First-principles data

When a Hf substitutional on La neighboring an Al substitutional on La in A-La2O3 is calculated with DFT (r2SCAN) (remark: the host may rearrange around Al_La–Hf_La(+2)), the pair binding energy for (Al(La)-Hf(La))•• formed from Al(La)• + Hf(La)• (positive means attraction) is 0.11 eV. When F in an interstitial position neighboring a Sc substitutional on Zr in baddeleyite (ZrO2) is calculated with DFT (r2SCAN) (remark: Sc_Zr–F_i(0) can rearrange into a lower defect; the host may rearrange around Sc_Zr–F_i(0); Sc_Zr–F_i can rearrange into a lower defect; the host may rearrange around F_i(0); F_i can rearrange into a lower defect), the pair binding energy for (Sc(Zr)-F(i))× formed from Sc(Zr)× + F(i)× (positive means attraction) is 0.41 eV. When Cu in an interstitial position neighboring a S substitutional on O in monoclinic HfO2 is calculated with DFT (r2SCAN) (remark: the host may rearrange around S_O–Cu_i(+8); S_O–Cu_i(+8) may not be converged; the host may rearrange around S_O(+6); S_O(+6) may not be converged; a level of S_O–Cu_i may be missing), the pair binding energy for (S(O)-Cu(i))•••••••• formed from S(O)•••••• + Cu(i)•• (positive means attraction) is -2.16 eV. We ran PBE0 on Ca on Al's site next to Y on Al's site in wurtzite AlN [P63mc] and found that its pair binding energy for (Ca(Al)-Y(Al))• formed from Ca(Al)• + Y(Al)× (positive means attraction) is 0.03 eV, its pair binding energy for (Ca(Al)-Y(Al))× formed from Ca(Al)× + Y(Al)× (positive means attraction) is -0.05 eV and its pair binding energy for (Ca(Al)-Y(Al))′ formed from Ca(Al)′ + Y(Al)× (positive means attraction) is -0.10 eV. We ran hybrid DFT (HSE06) on a vacancy on the Se sublattice neighboring a N substitutional on Se in 2H-WSe2 [P63/mmc, hexagonal] and found that its pair binding energy for p-type limit, EF = Ev (positive means attraction) is 1.23 eV, its pair binding energy for EF = Ev + Eg/2 (positive means attraction) is 0.35 eV and its pair binding energy for neutral defects (positive means attraction) is 0.72 eV. We ran hybrid DFT (HSE06) on substitutional Te neighboring substitutional Bi in diamond cubic Si and found that its pair binding energy for (Bi(Si)-Te(Si))••• formed from Bi(Si)• + Te(Si)•• (positive means attraction) is -0.83 eV, its pair binding energy for (Bi(Si)-Te(Si))• formed from Bi(Si)• + Te(Si)× (positive means attraction) is 0.69 eV and its pair binding energy for (Bi(Si)-Te(Si))× formed from Bi(Si)× + Te(Si)× (positive means attraction) is 0.74 eV. We ran hybrid DFT (HSE06) on an Y substitutional on Hf neighboring a Sc substitutional on Hf in monoclinic HfZrO4 [Pc, monoclinic] (long-range-ordered alloy) and found that its pair binding energy for EF = Ev + Eg/2 (positive means attraction) is -0.14 eV, its pair binding energy for n-type limit, EF = Ec (positive means attraction) is -0.14 eV and its pair binding energy for neutral defects (positive means attraction) is 0.56 eV. When a Si substitutional on In neighboring a Hf substitutional on In in bixbyite In2O3 is calculated with hybrid DFT (HSE06), the pair binding energy for Fermi level at the host's own trapped hole's level (positive means attraction) is -0.07 eV, the pair binding energy for EF = Ev + Eg/2 (positive means attraction) is -0.07 eV, the pair binding energy for n-type limit, EF = Ec (positive means attraction) is -0.07 eV and the pair binding energy for neutral defects (positive means attraction) is -0.07 eV.